r²SCAN run on AlTa₅Si₂ (Fmmm), In incorporated on the Al sublattice (InAl), 1 in 4 finished: average DOS within approximately ±0.4 eV of the Fermi level = 0.266 states/eV per atom
BEEF-vdW run on Zn₄Cu₃La₂Mg (P4̄m2), neutral Cu antisite on the Zn site (CuZn) (site 1 of 3), 40-atom cell finished: average DOS within approximately ±0.4 eV of the Fermi level = 0.727 states/eV per atom
rev-vdW-DF2 run on Ti₂ZrHfSi₈ (Pm), Ag incorporated on the Ti sublattice (AgTi) (site 1 of 2), 1 in 4 finished: average DOS within approximately ±0.4 eV of the Fermi level = 0.275 states/eV per atom
v2-sregTM run on Mg2Au (Pnma) finished: average DOS within approximately ±0.4 eV of the Fermi level = 0.332 states/eV per atom
AM05 run on BiZnAg (C2/m) finished: average DOS within approximately ±0.4 eV of the Fermi level = 0.269 states/eV per atom
r²SCAN run on Mn₄PSb₃ (Pm) (remark: doubtful: it relaxed to a cell whose proportions differ from the given one's by over 8%) finished: average DOS within approximately ±0.4 eV of the Fermi level = 0.435 states/eV per atom, degree of spin polarisation around E_F = 6.06 %, max. atomic spin moment m_s = 3.938 Bohr magnetons
r²SCAN run on PdMn₃Nb₂ (P6₃/mmc) finished: average DOS within approximately ±0.4 eV of the Fermi level = 0.882 states/eV per atom
vdW-DF-cx run on Au4Ag (I4/mmm), In substituting for Ag, 1 in 5 finished: average DOS within approximately ±0.4 eV of the Fermi level = 0.265 states/eV per atom
OFR2 run on Sc5Pd4Si6 (C2/m), neutral Si vacancy (next to 2 Pd, 6 Sc and 1 Si), 30-atom cell finished: average DOS within approximately ±0.4 eV of the Fermi level = 0.455 states/eV per atom
GGA-PBEsol run on Mg12In3Bi (P4/mmm) (remark: doubtful) finished: average DOS within approximately ±0.4 eV of the Fermi level = 0.384 states/eV per atom
HSE run on TiZr₂Hf₃N₆ (P3̄m1), C incorporated on the N sublattice (CN) (site 2 of 3), 1 in 24 finished: average DOS within approximately ±0.4 eV of the Fermi level = 0.271 states/eV per atom
SOGGA run on BaNiCu2 (R3m), neutral Ni vacancy, 32-atom cell finished: average DOS within approximately ±0.4 eV of the Fermi level = 0.598 states/eV per atom
GGA-PBEsol run on Mg6PtIn2 (P31m) finished: average DOS within approximately ±0.4 eV of the Fermi level = 0.362 states/eV per atom
LDA run on MgCu2O4 (Imma), N substituting for O (next to 2 Cu and 2 Mg), 12.5% N finished: average DOS within approximately ±0.4 eV of the Fermi level = 0.775 states/eV per atom, net μ_spin per cell = 0.000 Bohr magnetons, max. atomic spin moment m_s = 0.001 Bohr magnetons
HSE run on Ti₂TaSiC₄ (P3m1) finished: average DOS within approximately ±0.4 eV of the Fermi level = 0.181 states/eV per atom
r²SCAN+rVV10 run on D03 Fe3Ga (Fm-3m), Hg substituting for Ga, 1 in 8 finished: average DOS within approximately ±0.4 eV of the Fermi level = 0.744 states/eV per atom, degree of spin polarisation around E_F = -55.63 %, net μ_spin per cell = 61.84 Bohr magnetons, max. atomic spin moment m_s = 2.748 Bohr magnetons
r²SCAN+D3(BJ) run on Sn₄NbS₆Se₄ (P3m1), Bi incorporated on the Se sublattice (BiSe) (site 3 of 4), 1 in 12 (remark: doubtful: the cells may differ in a second way, such as a distortion that only some of them made, so their differences needn't come from the stated change) finished: average DOS within approximately ±0.4 eV of the Fermi level = 0.174 states/eV per atom
r²SCAN run on Zr₂Hf₃Se₆Te₄ (P3m1) finished: average DOS within approximately ±0.4 eV of the Fermi level = 0.201 states/eV per atom
LDA run on Fe₂NbZrP₂ (Pmn2₁) finished: average DOS within approximately ±0.4 eV of the Fermi level = 0.642 states/eV per atom, ΔE_mix vs. Pnma ZrFeP and Pnma NbFeP = 3.101 meV per atom
r²SCAN+rVV10+SOC run on RhV₈ (I4/mmm), neutral vanadium vacancy defect (Va_V) (next to 2 Rh and 6 V), 27-atom cell finished: average DOS within approximately ±0.4 eV of the Fermi level = 1.181 states/eV per atom
HSE run on HfScSb (P4/nmm), neutral Ar interstitial (Arᵢ), 24-atom cell finished: average DOS within approximately ±0.4 eV of the Fermi level = 0.530 states/eV per atom
HSE run on BaPd3Ge (Imma), Au substituting for Pd (site 2 of 2), 1 in 18 finished: average DOS within approximately ±0.4 eV of the Fermi level = 0.352 states/eV per atom
HSE run on HfTi2NbN4 (P4mm) finished: average DOS within approximately ±0.4 eV of the Fermi level = 0.313 states/eV per atom
vdW-DF3-opt2 run on 1T-niobium ditelluride (P3̄m1) finished: average DOS within approximately ±0.4 eV of the Fermi level = 0.615 states/eV per atom